First-principles data

Q: What does r2SCAN give for Heusler SnHfCo<sub>2</sub>?
A: The E<sub>form</sub> is -0.39 eV per atom.

Q: What does HSE06 give for ZnGa5Al6Nb3O24 [Cm]?
A: The calculated electronic band gap is 1.84 eV.

Task: estimate the Boltzmann equation in r²SCAN result for α-quartz SiO<sub>2</sub> (temperature: 600).
Answer: average lattice thermal conductivity at 600 K (r2SCAN) 3.4 W/mK, minimum over directions of the lattice thermal conductivity κ<sub>l</sub> at 600 K from r2SCAN Boltzmann transport 2.86 W/mK, κ<sub>L</sub>,max/κ<sub>L</sub>,min at 600 K (r2SCAN, BTE) 1.58, mean relative phonon linewidth at 600 K (BTE, r2SCAN) 4.00 % and fraction of the phonon thermal conductivity carried by interband tunneling at 600 K (r2SCAN BTE) 22.00 %

Q: What does r²SCAN+rVV10 give for In<sub>2</sub>Nb<sub>5</sub>Zr [P-4m2, No. 115]?
A: The modulus of elasticity in shear is 22 GPa and the Young's modulus of elasticity is 63 GPa.

Task: estimate the PBEsol, with HSE06's band energies result for HfOS [P2<sub>1</sub>3, No. 198] (carriers: holes).
Answer: hole mobility μ<sub>h</sub> along the most favorable axis, calculated with full matrix elements 42 cm² V⁻¹ s⁻¹, hole mobility weighted by the density-of-states effective mass to the power 3/2 75 cm² V⁻¹ s⁻¹, hole transport lifetime τ<sub>tr</sub> 26 fs, magnitude of the Seebeck coefficient at a hole concentration of 10¹⁸ cm⁻³ in that model 490 μV K⁻¹, acoustic-phonon contribution to the hole resistivity, to the nearest 5% 10 % and valence-band DOS mass m*<sub>DOS</sub> based on HSE06 band energies 1.48 m₀

Q: What does PBEsol give for ZnSc<sub>2</sub>B<sub>6</sub> [P6/mmm, No. 191]?
A: The bulk modulus B<sub>0</sub> is 192 GPa.

Q: What does r2SCAN give for the (112) surface of Pb5Te4I [I4/m] (remark: perhaps lowered by a distortion)?
A: The γ<sub>surf</sub> is 0.14 J/m2.

Task: estimate the r2SCAN result for MnNb [Pm-3m, No. 221].
Answer: magnetic moment 0.00 μB per atom